DFT results

Compound & Symmetry & System & Method & Remark & Result \\
\hline
monoclinic calcium yttrium silver selenide (CaYAgSe$_3$) & P2$_1$/m & valence-band holes & HSE06+SOC & - & max. power factor/τ (T = 300 K) 7.8 ×10¹⁰ W/(m K² s); max. power factor/τ (T = 600 K) 15 ×10¹⁰ W/(m K² s); max. power factor/τ (T = 900 K) 20 ×10¹⁰ W/(m K² s) \\
orthorhombic strontium magnesium chromium nitride (Sr$_2$MgCrN$_4$) & Pmmn & - & r²SCAN+SOC & The undoped crystal's own electrons and holes change the coefficient by 10 μV/K or more up to 10¹⁸ per cm³ at 900 K, and the second set's often at heavier doping and lower temperature too. Those values hang on the gap, and on giving electrons and holes the same relaxation time. r2SCAN usually makes a gap too narrow. HSE06 gives these bands a gap of 1.97 eV & thermoelectric power of the undoped crystal at 600 K with density-of-states scattering -555 μV K⁻¹; thermoelectric power of the undoped crystal at 900 K with density-of-states scattering -475 μV K⁻¹ \\
tetragonal calcium tin telluride (CaSn$_4$Te$_5$) & I4/mmm & - & HSE06+SOC & - & 300 K thermoelectric power (TEP) without doping 155 μV K⁻¹; 600 K thermoelectric power (TEP) without doping 120 μV K⁻¹; 900 K thermoelectric power (TEP) without doping 100 μV K⁻¹ \\
orthorhombic SrGe$_6$N$_8$ & Imm2 & - & r2SCAN & signs depend on the cell's orientation & electronic term of the EO tensor element r$_{23}$ -0.50 pm/V; electronic term of the EO tensor element r$_{13}$ -0.21 pm/V; electronic term of the EO tensor element r$_{42}$ -0.51 pm/V; electronic term of the EO tensor element r$_{33}$ 1.34 pm/V; electronic term of the EO tensor element r$_{51}$ -0.20 pm/V \\
trigonal mercury antimonide (HgSb$_2$) & P-3m1 & - & r2SCAN & - & high-energy cut-off of the phonon spectrum 21 meV \\
triclinic Bi$_2$O$_2$(SO$_3$) & P1 & n-type carriers & r²SCAN+SOC & - & max. power factor/τ (T = 300 K) 3.9 ×10¹⁰ W/(m K² s); max. power factor/τ (T = 600 K) 11 ×10¹⁰ W/(m K² s); max. power factor/τ (T = 900 K) 20 ×10¹⁰ W/(m K² s) \\
Zr2Pd2AlSb & I-42d & - & r²SCAN+SOC & The undoped crystal's own electrons and holes change the coefficient by 10 μV/K or more up to 10¹⁹ per cm³ at 600 K and up to 10²⁰ at 900 K, and the second set's often at heavier doping and lower temperature too. Those values, of which some even have their sign reversed, hang on the gap, and on giving electrons and holes the same relaxation time. HSE06 gives these bands a gap of 0.79 eV & undoped thermopower at 600 K with ∇T along a -228 μV K⁻¹; undoped thermopower at 900 K with ∇T along a -195 μV K⁻¹; c-axis Seebeck coefficient α$_c$ (undoped, T = 600 K) -508 μV K⁻¹; c-axis Seebeck coefficient α$_c$ (undoped, T = 900 K) -366 μV K⁻¹ \\
hexagonal Rb$_2$S$_2$ (rubidium disulfide) & P-62m & calculated at 300 K & r²SCAN+rVV10 & - & lattice thermal conductivity (κ$_l$) along [100] 1.2 W m⁻¹ K⁻¹; lattice thermal conductivity along the b axis 1.2 W m⁻¹ K⁻¹; κ$_L$,c 0.98 W m⁻¹ K⁻¹ \\
rhombohedral cobalt manganese chromium oxide (CoMnCr$_2$O$_6$) & R3 & - & r²SCAN+U and HSE06 & - & ε$_s$ 12.3 \\
monoclinic Na$_2$BaCuV$_2$O$_8$ & C2/c & - & r2SCAN & - & r.m.s. amplitude of vibration of sodium parallel to the a axis at 298 K 0.142 Å; rms displacement of Na along the b axis at 298 K 0.127 Å; rms vibrational amplitude of sodium in the c direction at 298 K 0.105 Å; r.m.s. amplitude of vibration of barium parallel to the a axis at 298 K 0.099 Å; rms displacement of Ba along the b axis at 298 K 0.105 Å; rms vibrational amplitude of barium in the c direction at 298 K 0.083 Å \\
rhombohedral Cu$_3$TaSe$_3$S & R3m & - & r2SCAN & - & square root of the per-axis mean-square displacement (MSD) of Cu at 298 K 0.121 Å; square root of the per-axis mean-square displacement (MSD) of Ta at 298 K 0.080 Å; square root of the per-axis mean-square displacement (MSD) of Se at 298 K 0.101 Å; square root of the per-axis mean-square displacement (MSD) of S at 298 K 0.101 Å \\
orthorhombic rubidium lithium vanadium sulfide (Rb$_2$LiVS$_4$) & Fddd & - & r²SCAN+rVV10 and r²SCAN & - & wavenumber of the most intense infrared band 437 1/cm; intensity of the strongest infrared line 940 km/mol; infrared intensity sum 1756 km/mol; wavenumber of the highest-lying longitudinal polar phonon 524 1/cm \\
rhombohedral GeSb$_2$Te$_4$ (GST124) & R3m & calculated at 300 K & r²SCAN+rVV10 & - & cubic-to-harmonic force ratio in percent at classical thermal displacements 21; four-phonon percentage of the total scattering rate of heat-carrying phonons 8; percentage contribution of tunneling to thermal conductivity 9 \\
1T-TiSe2 & P-3m1 & - & HSE06+SOC & - & intrinsic a-axis conductivity per unit relaxation time (σ$_a$/τ) at T = 300 K 34 ×10¹⁸ per Ω m s; intrinsic a-axis conductivity per unit relaxation time (σ$_a$/τ) at T = 600 K 41 ×10¹⁸ per Ω m s; intrinsic a-axis conductivity per unit relaxation time (σ$_a$/τ) at T = 900 K 49 ×10¹⁸ per Ω m s; intrinsic σ/τ along c at 300 K 2.9 ×10¹⁸ per Ω m s; intrinsic σ/τ along c at 600 K 3.3 ×10¹⁸ per Ω m s; intrinsic σ/τ along c at 900 K 4.3 ×10¹⁸ per Ω m s \\
hexagonal lanthanum magnesium zinc phosphide (LaMg$_2$ZnP$_3$) & P6$_3$/mmc & - & r2SCAN & - & rms vibrational amplitude of phosphorus in the c direction at 298 K 0.088 Å; rms thermal displacement of P atoms normal to the c axis at 298 K 0.086 Å \\
tetragonal magnesium cadmium zinc oxide (Mg$_6$CdZnO$_8$) & P4/mmm & valence-band holes & HSE06+SOC & - & max. power factor/τ (T = 300 K) 6.9 ×10¹⁰ W/(m K² s); max. power factor/τ (T = 600 K) 13 ×10¹⁰ W/(m K² s); max. power factor/τ (T = 900 K) 19 ×10¹⁰ W/(m K² s) \\
triclinic ZnGa$_2$Te$_3$Se & P1 & n-type carriers & HSE06+SOC & - & absolute Seebeck coefficient S(T = 600 K) at doping level N = 1e+18 cm⁻³ -424 μV K⁻¹; absolute Seebeck coefficient S(T = 600 K) at doping level N = 1e+19 cm⁻³ -240 μV K⁻¹; absolute Seebeck coefficient S(T = 600 K) at doping level N = 1e+20 cm⁻³ -130 μV K⁻¹; absolute Seebeck coefficient S(T = 600 K) at doping level N = 1e+21 cm⁻³ -67 μV K⁻¹ \\
trigonal yttrium manganese tin sulfide (Y$_6$MnSn$_2$S$_{14}$) & P3 & - & r2SCAN & - & square root of the per-axis mean-square displacement (MSD) of Y at 298 K 0.098 Å; square root of the per-axis mean-square displacement (MSD) of Mn at 298 K 0.104 Å; square root of the per-axis mean-square displacement (MSD) of Sn at 298 K 0.093 Å; square root of the per-axis mean-square displacement (MSD) of S at 298 K 0.096 Å \\
cubic SrHfO3 & Pm-3m & - & r2SCAN & has imaginary modes & minimum phonon frequency (negative if imaginary) -170 1/cm; maximum phonon frequency 876 1/cm; ω$_{LO}$,max at Γ 758 1/cm \\
Mg(H2PO4)2·2H2O & P21/c & - & r²SCAN+rVV10 & - & percent change in lattice parameter a per 1% change in volume 0.46; axial strain ε$_b$ (%) at a volume strain of 1% 0.14; percent c-axis strain at 1% volumetric strain 0.20 \\
rhombohedral strontium titanium oxide (Sr$_2$Ti$_7$O$_{16}$) & R-3 & - & r2SCAN & - & average LO phonon energy 75 meV \\
tetragonal AgCuHgSnTe$_4$ & I-4 & valence-band holes & r²SCAN+SOC & The undoped crystal's own electrons and holes change the coefficient by 10 μV/K or more up to 10²⁰ per cm³ at 300 K, up to 10²⁰ at 600 K and up to 10²⁰ at 900 K, and the second set's often at heavier doping and lower temperature too. Those values, of which some even have their sign reversed, hang on the overlap, and on giving electrons and holes the same relaxation time. r2SCAN can close a real gap. HSE06 gives these bands a gap of 0.11 eV & max. power factor/τ (T = 300 K) 4.6 ×10¹⁰ W/(m K² s); max. power factor/τ (T = 600 K) 17 ×10¹⁰ W/(m K² s); max. power factor/τ (T = 900 K) 33 ×10¹⁰ W/(m K² s) \\
pre-perovskite PbTiO3 & I4/m & - & r2SCAN & - & F$_{vib}$(50 K) 59 meV atom⁻¹; F$_{vib}$(100 K) 56 meV atom⁻¹; F$_{vib}$(200 K) 43 meV atom⁻¹; F$_{vib}$(298 K) 22 meV atom⁻¹; F$_{vib}$(600 K) -80 meV atom⁻¹; F$_{vib}$(1000 K) -270 meV atom⁻¹ \\
monoclinic calcium phosphide (CaP$_4$) & P2$_1$/c & - & r2SCAN & - & average LO phonon energy 24 meV \\
monoclinic double perovskite Sr$_2$YbNbO$_6$ & - & calculated at 300 K & r2SCAN & - & cubic-to-harmonic force ratio in percent at classical thermal displacements 16; four-phonon percentage of the total scattering rate of heat-carrying phonons 9; percentage contribution of tunneling to thermal conductivity 15 \\
orthorhombic intermetallic Ca$_2$Ir$_2$Cu & Immm & - & r2SCAN & - & high-energy cut-off of the phonon spectrum 30 meV \\
Sr4FeNbO8 & Cmmm & - & r²SCAN+U & - & strontium phonon band centre 131 1/cm; iron phonon band centre 260 1/cm; niobium phonon band centre 266 1/cm; oxygen phonon band centre 368 1/cm \\
orthorhombic Ta$_2$O$_5$ (tantalum pentoxide) & Cmcm & calculated at 600 K & r2SCAN & - & phonon frequency below which 50% of the heat is carried for a grain size of 100 nm 66 1/cm; phonon frequency below which 90% of the heat is carried for a grain size of 100 nm 402 1/cm \\
Sr2SnSe3F2 & Pnma & - & r2SCAN & - & F$_{vib}$(50 K) 27 meV atom⁻¹; F$_{vib}$(100 K) 23 meV atom⁻¹; F$_{vib}$(200 K) 1 meV atom⁻¹; F$_{vib}$(298 K) -32 meV atom⁻¹; F$_{vib}$(600 K) -177 meV atom⁻¹; F$_{vib}$(1000 K) -428 meV atom⁻¹ \\
trigonal palladium iridium fluoride (PdIr$_2$F$_9$) & P321 & - & r2SCAN & without LO-TO splitting & top zone-centre optical mode 594 1/cm \\
NiAs-type CrSb & P63/mmc & - & r2SCAN & - & frequency of the most intense Raman mode 132 1/cm \\
tetragonal SmMnSbO & P4/nmm & - & r²SCAN and PBEsol+U & - & electronic contribution to the dielectric constant 10.4; ε$_0$ − ε$_∞$ 10.7; refractive index n 3.23; birefringence Δn 0.398; electronic zero-frequency reflectivity R(0) 0.278; optical polarizability 14.7 Å³ per formula unit \\